Simulation summary

We ran DFT-r2SCAN on Ba2 In1 Mg6(100) surface in No. 12 (21.2 Å film) (remark: doubtful) and found that its density of states within about 0.2 eV of the Fermi level is 0.574 states/eV per atom.
When Ba1 Cu1 Sn1(010) surface in No. 12 (4.4 Å film) is calculated with DFT-r2SCAN, the density of states within about 0.2 eV of the Fermi level is 0.550 states/eV per atom.
When Co1 Fe2 Ni2 Pt1(110) surface in No. 99 (7.3 Å film) is calculated with DFT-PBEsol, the density of states within about 0.2 eV of the Fermi level is 1.089 states/eV per atom, the spin polarisation near the Fermi level is -63.44 % and the largest spin moment on one atom is 2.994 μB.
When Nb1 W2 in No. 164 is calculated with r2SCAN+SOC, the density of states within about 0.2 eV of the Fermi level is 0.414 states/eV per atom and the mean Fermi velocity is 7.805 10⁵ m/s.
We ran DFT-HSE06 on Ba1 Ge6 Ir4(001) surface in No. 121 (4.5 Å film) and found that its density of states within about 0.2 eV of the Fermi level is 0.371 states/eV per atom.
When Nb6CN2 in P-31m is calculated with DFT-HSE06, the density of states within about 0.2 eV of the Fermi level is 0.280 states/eV per atom.
We ran DFT-PBEsol on In3 Ni7(100) surface in No. 12 (19.5 Å film) and found that its density of states within about 0.2 eV of the Fermi level is 0.973 states/eV per atom.
We ran N12 on C1 Ga1 Mo2(11$\bar{2}$0) surface in No. 160 (9.0 Å film) and found that its density of states within about 0.2 eV of the Fermi level is 0.794 states/eV per atom.
When Pd2 Ti3(101) surface in No. 123 (8.4 Å film) is calculated with DFT-PBEsol, the density of states within about 0.2 eV of the Fermi level is 1.255 states/eV per atom, the spin polarisation near the Fermi level is 11.66 % and the largest spin moment on one atom is 0.960 μB.
We ran DFT-HSE06 on B1 N1 U1 in No. 63 and found that its density of states within about 0.2 eV of the Fermi level is 0.523 states/eV per atom.
When the (100) surface of Sr8Ag in I4/mmm (13.7 Å film) is calculated with DFT-PBEsol, the density of states within about 0.2 eV of the Fermi level is 1.270 states/eV per atom.
When Ca1 Cu1 Ga2 Pt1(100) surface in No. 119 (8.2 Å film) is calculated with DFT (LDA), the density of states within about 0.2 eV of the Fermi level is 0.428 states/eV per atom.
We ran r2SCAN+rVV10 on the (001) surface of CrIr2 in Cmcm (6.4 Å film) and found that its density of states within about 0.2 eV of the Fermi level is 0.844 states/eV per atom.
We ran DFT-PBEsol on the (001) surface of MgScPt in Pnma (8.3 Å film) and found that its density of states within about 0.2 eV of the Fermi level is 0.697 states/eV per atom.
We ran DFT-r2SCAN on Mn1 Ru3 V2 in No. 123 (remark: not the ground state) and found that its density of states within about 0.2 eV of the Fermi level is 0.593 states/eV per atom, its spin polarisation near the Fermi level is 21.65 %, its shear modulus (Hill average) is 109.2 GPa, its Young's modulus (Hill average) is 281.2 GPa, its elastic constant C11 is 385.4 GPa and its elastic constant C12 is 179.9 GPa.
We ran DFT-PBEsol on the (10-10) surface of Nb2Co3Sn in P63/mmc (12.9 Å film) and found that its density of states within about 0.2 eV of the Fermi level is 1.299 states/eV per atom.